Simulation summary

Cr3Rh13 (Amm2), at 8 GPa by PBEsol (remark: doubtful) → density of states within about 0.4 eV of the Fermi energy 1.147 states/eV per atom, electron spin polarization in an energy window around EF 0.45 %, largest local spin magnetic moment μ_spin 1.031 Bohr magnetons